Within HSE06 ΔSCF on r²SCAN+rVV10 geometries, a surface Mg atom (bonded to 5 O; 2.2 Å below the adsorbate-free surface's top heavy atom) beside intact adsorbed Mo(CO)6 on pristine MgO(100) (surface coverage 0.71 nm⁻²) (remark: its lab check passed, but had no case like this; its calibration, in a metal, may not carry over; a bond of the surface opens) is found to have a BE(Mg 2p3/2) relative to E_vac of the surface prior to adsorption (single-line experimental calibration) of 53.62 eV.